Simulation summary

Compound  Space group  Functional  Result
Ra2LaTaO6  C2/m, #12  DFT-r2SCAN  volume per atom 16.8 Å3/atom
UMoO6  P21/m, #11  r²SCAN+rVV10  net spin moment 0.00 μ_B/atom